Task: estimate the TPSS result for Hf4In (Immm, orthorhombic).
Answer: theoretical Eg 0.00 eV

Q: What does PBEsol give for NbAu5 (Cmmm) (-2.4% uniaxial strain along [001], other dimensions held)?
A: The theoretical Eg is 0.00 eV.

Q: What does PBEsol give for Ga7N2P4As (R3m, rhombohedral)?
A: The theoretical Eg is 0.00 eV.

Q: What does HSE06 give for Ra2SrBr6 (P-62m, hexagonal) (cell parameters taken from Ba2SrBr6)?
A: The theoretical Eg is 4.81 eV.

Q: What does DD-RSH-CAM give for MgCd2Zn2Te5 (Imm2, orthorhombic)?
A: The theoretical Eg is 2.34 eV.

Task: estimate the HSE06 result for BaCaIrAgN (Imma) (+1% biaxial strain in the (001) plane).
Answer: theoretical Eg 0.00 eV

Task: estimate the SOGGA11-X result for Li2BaSbP (I4mm, tetragonal).
Answer: theoretical Eg 2.00 eV

Q: What does HSE06 give for Zn6TiO8 (Fm-3m, cubic)?
A: The theoretical Eg is 3.30 eV.

Q: What does HSE06 give for LaTi2GaC (P4/mmm, tetragonal)?
A: The theoretical Eg is 0.00 eV.

Q: What does SOGGA give for Rb2CaMgAs2 (P-4m2)?
A: The theoretical Eg is 1.16 eV.

Task: estimate the PBEsol+SOC result for GdNiAs (P6_3/mmc, hexagonal).
Answer: theoretical Eg 0.00 eV

Q: What does HSE06 give for KCoO2 (P4/nmm, tetragonal) (-1% (001) biaxial strain) (remark: not the ground state)?
A: The theoretical Eg is 2.82 eV.

Q: What does PBE0 give for Cs2AgBiCl6 double perovskite (Fm-3m, cubic) (-2.4% (001) biaxial strain)?
A: The theoretical Eg is 3.35 eV.
As measured, unstrained Cs2AgBiCl6 (elpasolite (double perovskite), Fm-3m) has a band gap of 2.77 eV (powder, indirect).

Q: What does r2SCAN give for AuGeAs2 (C2/m, monoclinic) (pressure: 10 GPa)?
A: The theoretical Eg is 0.00 eV.

Q: What does DD-r²SCANH give for La2Se3 (R-3c, rhombohedral)?
A: The theoretical Eg is 3.54 eV.
Experimentally, La2Se3 (I-43d) has a band gap of 2.3 eV.

Q: What does TM give for WPt2Cu (P4/mmm, tetragonal) ((100) in-plane biaxial strain of +1.5%, no out-of-plane cell relaxation)?
A: The theoretical Eg is 0.00 eV.